DFT results

rhombohedral Li7MgTe2 (space group R3m) | r2SCAN+rVV10 | ratio of the second-greatest to the greatest of the three principal plasma energies 1 | share of sunlight that a flat surface absorbs 57 % | transmittance of daylight through a film 10 nm thick 59 % | plasmonic quality −ε1/ε2 at 633 nm 0.00 | reflectance at 633 nm 32 % | contrast of the reflectance between polarisations at 633 nm 7 points
orthorhombic HfTiN (space group Cmmm) | the bands' velocities (r2SCAN, with PBEsol's spin-orbit correction) | plasma energy in r2SCAN 3.72 eV
hexagonal Sb2Se2S (space group P6_3mc) | r2SCAN+rVV10 | net moment 0.00 μB/atom
monoclinic ordered NiGe0.5Si0.5 (space group P2_1/m) | phonons alone in r2SCAN, at 300 K | mean free path of electrons at 300 K in r2SCAN, with any correction for spin-orbit coupling 13.2 nm | phonon-limited resistivity at 300 K in r2SCAN, with any correction for spin-orbit coupling 10.31 μΩ cm
cubic GeP2 (space group Pa-3) | r²SCAN | energy of formation 0.08 eV/atom
rhombohedral LiSr2Ac3Al2Ta2O15 (space group R-3c) | MPB, on r2SCAN with the gap of HSE06 | shortest wavelength at which a waveguide's dispersion is anomalous 552 nm
Ag2GaAlTe4 (space group I-4) | HSE06 | calculated least direct gap 1.59 eV
triclinic Pt4Ge3Sb2Te3 (space group P1) | r2SCAN+rVV10 | volume 21.2 Å³/atom
monoclinic ordered Y2Ge0.5Si1.5O7 (space group Pm) | r²SCAN | electronic permittivity by r2SCAN 3.17
hexagonal MgRhIn (space group P-62m) | r²SCAN | resistivity at 300 K of a square wire 8 nm wide in r2SCAN, with any correction for spin-orbit coupling 20.6 μΩ cm | Drude lifetime of the electrons at 300 K 13.4 fs | phonon-limited resistivity at 77 K by Ziman's formula in r2SCAN, with any correction for spin-orbit coupling 2.34 μΩ cm | plasma energy in r2SCAN 5.38 eV | rise of the phonon-limited resistivity with temperature at 300 K in r2SCAN, with any correction for spin-orbit coupling 0.353 % per K | ratio of the highest to the lowest resistivity by direction in r2SCAN, with any correction for spin-orbit coupling 2.73
Ge7Se8 (space group Amm2) | r2SCAN+rVV10 | calculated band gap 0.39 eV
P2S3 (space group P21/c) | r2SCAN+rVV10 | density 2.32 g/cm³ | energy above competing phases 26 meV/atom | cohesive energy 3.45 eV/atom